Compound; Functional; Remark; Energy relative to the bcc structure [meV/atom]
fcc Nb; revPBE; doubtful: it includes the strain energy of another functional's geometry; 315.1
face-centered cubic Ta; WC; doubtful: it includes the strain energy of another functional's geometry; 263.9